Computed values

Calculations on a surface Ir atom (bonded to 9 Ir, and to Cl of the adsorbate; 0.1 Å above the adsorbate-free surface's top heavy atom; one of 2 alike) beside intact adsorbed MoCl5 on clean (111) surface of iridium (0.98 nm⁻² coverage) with RPBE ΔSCF on r2SCAN+rVV10 geometries (remark: its lab check passed, but had no case like this; may be in another magnetic state) yield a core-level Ir 4f7/2 binding energy (from the Fermi level, calibrated to one measured line) of 60.50 eV and a core-level Ir 4f7/2 binding-energy shift (relative to the substrate's own line) of -0.31 eV.